Simulation summary

the loss of one H atom from adsorbed CH2CCHC to the Ru(0001) surface, leaving CHCCHC* and H* was studied in rev-vdW-DF2 (remark: this method missed its lab check), where its activation barrier from the adsorbed reactant equals 0.44 eV.
Within optB88-vdW//rev-vdW-DF2, the reaction MoCp2* → Mo(cyclo[CCHCHCHCH])(Cp)* + H* on Mo(110) (remark: the same calculation in rev-vdW-DF2 missed its lab check) is found to have an activation barrier from the adsorbed reactant of 0.88 eV.
Within r²SCAN+rVV10//rev-vdW-DF2, the reaction cyclo[CH(SiCl2)CHCHCHCH]* → cyclo[CH(SiCl)CHCHCHCH]* + Cl* on Si-terminated hexagonal MoSi2(10-11) (remark: the same calculation in rev-vdW-DF2 missed its lab check) is found to have an activation barrier from the adsorbed reactant of 0.16 eV.
Rh(cyclo[C(CHCH3)CHCHCHCH])(cod)* → Rh(cod)* + cyclo[C(CHCH3)CHCHCHCH]* on Rh(111) (cod: 1,5-cyclooctadiene) was studied in RPBE//rev-vdW-DF2, where its activation barrier from the adsorbed reactant equals 0.03 eV.
Within optB88-vdW//rev-vdW-DF2, CHCC(O)CCHCHC(a) → CCHCHCC(C)O(a) + CH(a) on the iridium (111) surface (remark: the same calculation in rev-vdW-DF2 missed its lab check) is found to have an activation barrier from the adsorbed reactant of 1.34 eV.
Within optB88-vdW//rev-vdW-DF2, the reaction N2* → 2 N* on Si-terminated C49-TiSi2(021) (axes a < c < b) (remark: the same calculation in rev-vdW-DF2 missed its lab check) is found to have an activation barrier from the adsorbed reactant of 0.08 eV and an energy of the transition state relative to the gas-phase reactant of -0.26 eV.
the dissociation of adsorbed CH3C into adsorbed CH2C and H on Mo/N-terminated β-Mo2N(001) was studied in optB88-vdW//rev-vdW-DF2 (remark: the same calculation in rev-vdW-DF2 missed its lab check), where its activation barrier from the adsorbed reactant equals 0.37 eV.
Within rev-vdW-DF2, the loss of one H atom from adsorbed CHCHCHCHC to the Co(0001) surface, leaving CCHCHCHC* and H* (remark: this method missed its lab check) is found to have an activation barrier from the adsorbed reactant of 0.26 eV.